First-principles data

Q: What does PBEsol on HSE06 geometries give for Mo_Zn in zinc(II) oxide (charge +3, spin 1/2, about Cs symmetry, nucleus: Zn with 4 O at 1.90 to 2.20 Å, 3.12 Å from the atom with the most spin, mean of 2 alike) (remark: the isotropic part lacks core polarization)?
A: The isotropic ⁶⁷Zn hyperfine coupling a is 23.2 MHz and the axial ⁶⁷Zn hyperfine coupling b (A∥ = a + 2b) is 0.44 MHz.